Calculated properties

At the DFT (PBEsol) level, Ca2ZnNAs [P21/m] shows a hole mass (harmonic mean over directions) of 0.201 m_e, a shear modulus (Hill average) of 40.68 GPa, a Young's modulus (Hill average) of 101.2 GPa, a Poisson's ratio (Hill average) of 0.244 and a longitudinal speed of sound in a polycrystal of 5.426 km/s.
At the DFT (PBEsol) level, Na4C4PN3 [Fmm2] (remark: doubtful) shows a hole mass (harmonic mean over directions) of 3.365 m_e.
According to DFT (r2SCAN), lithium copper titanium sulfide (Li2Cu2TiS4) [I-42m] has a hole mass (harmonic mean over directions) of 0.926 m_e.
According to DFT (LDA), an isolated sheet of SiBiTe3 [R-3] (2 layers thick) has a hole mass (harmonic mean over directions) of 0.608 m_e.